{"formula": "Ta₂O₅ (amorphous, 4.7 surface OH per nm²)", "case": "N atom (bonded to 2 H and C, and to Ta of the surface) of intact adsorbed aniline, areal coverage of 0.79 per square nanometer", "xc": "HSE06 ΔSCF on r2SCAN+rVV10 geometries", "remark": "not checked against measurements; one small patch, and a learned potential made the glass; the surface is metastable, as it has a lower form", "N 1s core-electron binding energy shift ΔCEBE relative to N with 2 H and C as bonded neighbours in aniline vapour [eV]": -0.35}
{"formula": "bare W(110) surface", "case": "Si atom (bonded to 2 H and 2 I, and to 4 W of the surface) of intact adsorbed SiH2I2, areal coverage of 0.88 per square nanometer", "xc": "r2SCAN ΔSCF on r2SCAN+rVV10 geometries", "remark": "not checked against measurements; at best metastable, as a reacted form is lower", "EB(Si 2p3/2) + Φ(adsorbate-free surface) − EB(Si 2p3/2, Si bonded to 2 H and 2 I in SiH₂I₂ gas) [eV]": -2.78, "Si 2p3/2 core-level shift excluding final-state screening (vs. Si coordinated to 2 H and 2 I in SiH₂I₂ gas, adsorbate-free substrate work function added) [eV]": 0.46, "final-state (screening) part of the Si 2p3/2 shift (relative to Si bonded to 2 H and 2 I in gaseous SiH2I2, after adding the adsorbate-free surface's work function) [eV]": -3.24}
{"formula": "wurtzite AlN", "case": "P at the Al position (P_Al), total spin moment of 1 μB in the -1 charge state and 0 μB in the -2 charge state", "xc": "HISS", "remark": "one charge is never the lowest (negative U); such barriers missed their lab check, and real ones can be far lower", "classical barrier for electron capture at charge state -1 (configuration-coordinate diagram) [eV]": 0.08, "Marcus electron-capture barrier, q = -1 [eV]": 0.09}
{"formula": "gaseous Ru(OH)", "case": "name: hydroxoruthenium", "xc": "G0W0@ωB97X-D3(BJ)//ωB97X-D3(BJ)", "remark": "not checked against measurements", "binding energy of occupied level 1, counted from the highest, with levels of like energy grouped [eV]": 7.3, "binding energy of occupied level 2, counted from the highest, with levels of like energy grouped [eV]": 7.6, "binding energy of occupied level 3, counted from the highest, with levels of like energy grouped [eV]": 7.9, "binding energy of occupied level 4, counted from the highest, with levels of like energy grouped [eV]": 8.6, "binding energy of occupied level 5, counted from the highest, with levels of like energy grouped [eV]": 9.1, "binding energy of occupied level 6, counted from the highest, with levels of like energy grouped [eV]": 9.7}
{"formula": "amorphous InGaZnO_x (In/Ga/Zn molar ratio 2/1/2)", "case": "O atom (bonded to 2 In, 1 Ga and 1 Zn; 3.18 Å from the defect) at an O vacancy (charge 0; the missing O was bonded to 2 In and 1 Zn; nearest metals In at 1.7 Å, In at 1.9 Å, Zn at 2.0 Å, Zn at 2.9 Å and Ga at 3.6 Å)", "xc": "LAK on r2SCAN geometries", "remark": "such values missed their lab check; a learned potential made the glass", "electric quadrupole coupling constant C_Q of the O-17 nucleus [MHz]": 3.10}
{"formula": "clean Si(111)-2×2 with adatoms", "case": "band of the Si-H stretch of SiH bonded to two Cl and Si (one mode per cell) at the reacting site after the step SiH2Cl2(g) → SiHCl2* + H* (at an adatom and the nearest rest atom (bare Si and bare Si)), 1.5 nm² cell", "xc": "PBEsol", "remark": "the product may have lower forms", "mean length of the bonds involved in the stretch [Å]": 1.495}
{"formula": "amorphous-phase InGaZnO₄", "case": "O atom (bonded to 3 In and 1 Ga; to 2 In and 1 Ga without the defect; 3.87 Å from the defect) at an O vacancy holding one H (charge -1; as H on metal; the missing O was bonded to 1 In, 1 Ga and 1 Zn; nearest metals Zn at 1.7 Å, In at 1.9 Å, Ga at 2.3 Å, Ga at 2.6 Å and Ga at 3.1 Å)", "xc": "LAK on r2SCAN geometries", "remark": "such values missed their lab check; a learned potential made the glass; it may ionize in a larger cell; metals trap two of the electrons, and in HSE06 such forms are almost never as stable as charge +1", "electric quadrupole coupling constant C_Q of the O-17 nucleus [MHz]": 1.90}
{"formula": "polar orthorhombic (Pca21) ZrO₂ with Y on 6.25% of the cation sites and Cl on 3.12% of the anion sites", "case": "zero stress, single Zr₃₀Y₂O₆₂Cl₂ SQS cell, homogeneous polarization switching with polar and spacer layers interchanged", "xc": "r2SCAN+rVV10", "remark": "not checked against measurements; the band's highest image may be no saddle; another path to the same state is lower", "transition-state energy for polarization switching, relative to the initial polar state [meV per formula unit]": 90.5}